formula, case, method, remark, result
amorphous GaZnO_x (Ga/Zn = 1/1), "O atom (bonded to 1 Ga and 2 Zn at 1.81 to 1.95 Å), no defects, quench #4", LAK on r2SCAN geometries, such values missed their lab check; a learned potential made the glass, ¹⁷O C_Q 4.54 MHz
amorphous InGaO_x (In/Ga = 3/1), "O atom (bonded to 1 In and 2 Ga at 1.87 to 2.20 Å), no defects, quench #5", LAK on r2SCAN geometries, such values missed their lab check; a learned potential made the glass, ¹⁷O C_Q 3.62 MHz
amorphous InZnO_x (In/Zn = 2/1), "O atom (bonded to 2 In and 2 Zn; to 2 In and 1 Zn without the defect; 2.47 Å from the defect) at interstitial H (charge -1; as H on metal; nearest metals In at 1.9 Å, In at 2.0 Å, Zn at 2.5 Å, Zn at 2.8 Å and In at 3.0 Å)", DFT-r2SCAN, such values missed their lab check; a learned potential made the glass; usually not the lowest form at this charge, ¹⁷O C_Q 2.14 MHz; quadrupolar asymmetry parameter ηQ 0.59
"amorphous mixed oxide of indium, gallium and zinc in the atomic proportions 3:1:1", "O atom (bonded to 3 In and 1 Zn; 2.78 Å from the defect) at interstitial H (charge -1; as H on metal; nearest metals Zn at 1.9 Å, In at 1.9 Å, In at 2.1 Å, In at 3.1 Å and In at 3.2 Å)", LAK on r2SCAN geometries, such values missed their lab check; a learned potential made the glass; usually not the lowest form at this charge; includes a lasting rearrangement of the glass, ¹⁷O C_Q -1.50 MHz
amorphous GaZnO_x (Ga/Zn = 1/5), "O atom (bonded to 1 Ga and 2 Zn; 2.95 Å from the defect) at an O vacancy holding two H (charge +2; as one H on metal and a hydroxyl; the missing O was bonded to 4 Zn; nearest metals Zn at 1.9 Å, Zn at 2.0 Å, Zn at 2.4 Å, Zn at 2.7 Å and Zn at 3.5 Å)", LAK on r2SCAN geometries, such values missed their lab check; a learned potential made the glass, ¹⁷O C_Q 5.34 MHz
amorphous In-Zn oxide (In:Zn = 1:2), "O atom (bonded to 3 In and 1 Zn; 2.78 Å from the defect) at an O vacancy (charge +2; the missing O was bonded to 5 Zn; nearest metals Zn at 2.0 Å, Zn at 2.1 Å, Zn at 2.1 Å, Zn at 2.5 Å and Zn at 2.5 Å)", LAK on r2SCAN geometries, "such values missed their lab check; a learned potential made the glass; includes a lasting rearrangement of the glass; the sign means little, as η is near 1", ¹⁷O C_Q 2.23 MHz
"amorphous mixed oxide of indium, gallium and zinc in the atomic proportions 3:1:2", "O atom (bonded to 1 In and 2 Ga; 2.90 Å from the defect) at an O vacancy (charge 0; the missing O was bonded to 2 In, 1 Ga and 1 Zn; nearest metals In at 1.7 Å, Ga at 1.8 Å, In at 2.7 Å, Zn at 2.7 Å and Ga at 3.6 Å)", HSE06 on r2SCAN geometries, such values missed their lab check; a learned potential made the glass, ¹⁷O C_Q 5.54 MHz
"amorphous mixed oxide of indium, gallium and zinc in the atomic proportions 10:1:1", "O atom (bonded to 2 In, 1 Ga and 1 Zn; 2.99 Å from the defect) at an O vacancy with one H 2.5 Å away (charge -1; as H on metal; the missing O was bonded to 3 In and 1 Ga; the metals nearest to the vacant site are Ga at 1.6 Å, In at 2.1 Å, In at 2.2 Å, In at 2.4 Å and In at 3.6 Å)", LAK on r2SCAN geometries, "such values missed their lab check; a learned potential made the glass; the structure isn't a minimum in HSE06; metals trap two of the electrons, and in HSE06 such forms are almost never as stable as charge +1", ¹⁷O C_Q -2.35 MHz
amorphous GaZnO_x (Ga/Zn = 2/1), "O atom (bonded to 1 Ga and 3 Zn; to 1 Ga and 2 Zn without the defect; 2.87 Å from the defect) at interstitial H (charge -1; as H on metal; nearest metals Ga at 1.6 Å, Zn at 1.8 Å, Ga at 2.9 Å, Ga at 3.2 Å and Zn at 3.2 Å)", HSE06 on r2SCAN geometries, "such values missed their lab check; a learned potential made the glass; usually not the lowest form at this charge; the sign means little, as η is near 1", ¹⁷O C_Q -3.19 MHz
amorphous In-Ga-Zn oxide (In:Ga:Zn = 1:3:6), "O atom (bonded to 2 Ga and 2 Zn at 1.86 to 2.16 Å), defect-free, quenched sample 5", r2SCAN with semicore states, such values missed their lab check; a learned potential made the glass, ¹⁷O C_Q 4.34 MHz
"amorphous mixed oxide of indium, gallium and zinc in the atomic proportions 1:1:4", "O atom (bonded to 1 In and 3 Zn at 1.91 to 2.25 Å), no defects, quench #5", LAK on r2SCAN geometries, such values missed their lab check; a learned potential made the glass, ¹⁷O C_Q 3.39 MHz
amorphous In-Ga oxide (In:Ga = 1:5), "O atom (bonded to 1 In and 2 Ga; 3.64 Å from the defect) at interstitial H (charge -1; as a hydroxyl; nearest metals Ga at 2.4 Å, In at 2.6 Å, Ga at 2.6 Å, Ga at 2.9 Å and In at 3.2 Å)", DFT-r2SCAN, "such values missed their lab check; a learned potential made the glass; metals trap two of the electrons, and in HSE06 such forms are almost never as stable as charge +1; includes a lasting rearrangement of the glass", ¹⁷O C_Q 5.55 MHz; quadrupolar asymmetry parameter ηQ 0.33